r2SCAN+rVV10 run on WMoS4 (#25) (remark: the crystal is unstable) finished: negative of the reaction energy for O2 uptake = 4.48 eV per molecule
r²SCAN run on AuGeNbO5 (P3) finished: formation energy per atom = -1.78 eV atom⁻¹